Simulation summary

DFT (LDA) run on Hf3PtS4Te4 (space group P2/m), neutral S interstitial, 24-atom cell, from the pure elements (remark: doubtful: it includes the strain energy of another functional's geometry) finished: E_form = -0.9 eV
DFT-PBEsol run on powellite (CaMoO4), Rh-on-Ca substitution (Rh_Ca), 1 of 8 replaced finished: substitutional energy = 8.9 eV